At the PBEsol level, intermetallic Sc3MgIn2 (P4/mmm, No. 123) shows a resistivity–mean free path product in the basal plane of 19.01 10⁻¹⁶ Ω m², a ρλ figure of merit for c-axis transport of 35.03 10⁻¹⁶ Ω m² and a ν (Hill average) of 0.297.